Simulation summary

We ran RPBE at r²SCAN's lattice on C on Si's site next to Ti on Si's site in 4H-SiC (P63mc) (4H polytype, charge -1, C1 symmetry) and found that its ⟨d(C–C)⟩ over 2 C neighbors of the defect C (96-site cell, single k-point) is 1.625 angstrom.